Calculated properties

| compound | case | functional | remark | electronic energy of the adduct (third intermediate) referenced to the infinitely separated reactants [kJ mol⁻¹] |
|---|---|---|---|---|
| aqueous B(OH)F-OSi(OH)$_3$ + H2O reaction with H$_3$PO$_4$ assistance (B-O cleavage, borosilicate glass cluster model) | explicit solvation by 3 further H2O, 1 mol dm⁻³ etchant, by an associative mechanism | ωB97M-V/SMD//B3LYP-D4 | this method missed its lab check | -43.5 |